Simulation summary

Q: What does DFT (PBEsol) give for ordered Cu2ZnSiSe2.5S1.5 (space group No. 1)?
A: The E_form is -0.5 eV per atom.

Q: What does PET-OMat-S (machine-learned potential) give for CoNiCuSn2 (space group P3m1)?
A: The E_form is -0.1 eV per atom.

Task: estimate the DFT (PBEsol) result for TaMo2S5Se (space group No. 156) (remark: doubtful: it includes the strain energy of another functional's geometry).
Answer: E_form -1.0 eV per atom

Q: What does r2SCAN meta-GGA give for CsRb2AsF6 (space group R3)?
A: The E_form is -2.7 eV per atom.

Q: What does DFT-LDA give for KGaGe (space group P63/mmc)?
A: The E_form is -0.2 eV per atom.

Task: estimate the RPA@r2SCAN result for ScAsS2 (space group No. 1) (remark: doubtful: it includes the strain energy of another functional's geometry).
Answer: E_form -1.4 eV per atom

Task: estimate the vdW-DF-cx result for IrAg2CuAl4 (space group P3m1) (remark: doubtful: it includes the strain energy of another functional's geometry).
Answer: E_form -0.3 eV per atom

Task: estimate the SCAN+rVV10 result for HfNbVN3 (space group Cm) (remark: doubtful: it includes the strain energy of another functional's geometry).
Answer: E_form -1.4 eV per atom